First-principles data

Q: What does SevenNet-l3i5 (machine-learned potential) give for Ti₃Mn₅Co₃Zn intermetallic in P3m1?
A: The heat of formation is -0.3 eV/atom.

Task: estimate the TPSS result for MnFe4Pd2Ni in P4/mmm.
Answer: magnetic moment 2.0 μB/atom

Q: What does WC give for Cd3Mg3SSe5 in P3m1?
A: The calculated E_g is 1.1 eV.

Q: What does DD-RSH-CAM give for K4NaLiB2P4 in Cm?
A: The calculated E_g is 3.2 eV.